Crystal & Symmetry & Functional & Result \\
\hline
orthorhombic BaF$_{4}$MoO & Pbcm, orthorhombic & r2SCAN+U & rate of change of the band gap with pressure -35.0 meV/GPa; calculated dE_g/d ln V 1.50 eV; calculated volume deformation potential of the minimum direct band gap 1.50 eV; d(log moment)/d(log volume) 0.02; bulk modulus 42.7 GPa \\
ReGa5 & Cmce & DFT-r2SCAN & electric field gradient V$_{zz}$ at Re -5.85 ×10²¹ V/m²; (V$_{xx}$ − V$_{yy}$)/V$_{zz}$ at the Re site 0.69; modulus of the rhenium nuclear quadrupole coupling e²Qq/h 274 MHz; max. NQR freq. (Re) 76.4 MHz \\
BaMg2BiSb & P3m1 & r2SCAN shifted to the HSE06 gap + SOC & refractive index extrapolated to infinite wavelength 3.19; optical dielectric constant 10.2; index of refraction at 589 nm 3.75; long-wavelength refractive-index anisotropy 0.047; birefringence at 589 nm 0.122; direct optical absorption onset E$_{onset}$ at 1 μm⁻¹ 1.31 eV \\
triclinic C$_{9}$H$_{12}$BrN$_{3}$O$_{4}$S & P$\bar{1}$, triclinic & r2SCAN+rVV10 & electron effective mass along [110] 6.4 m₀ \\